Simulation summary

At the rev-vdW-DF2 level, a 5-monolayer-thick WS2 film stacked AbA/BcB/AbA/BaB/AcA from bottom to top (stacking listed bottom to top, anions in uppercase) (remark: not checked against measurements) shows a valence band edge referenced to the upper vacuum level of -5.401 eV and an E_CBM w.r.t. the vacuum above the top surface of -4.332 eV.
At the r²SCAN + transition-state theory with r²SCAN vibrations level, Ni-Si divacancy in NiSi2 [Fm-3m] (remark: this method missed its lab check on diffusion in compounds; an unusually large prefactor, for which the harmonic approximation is untested) shows a lg D of the migrating defect, D in cm² s⁻¹, 300 °C of -15.2.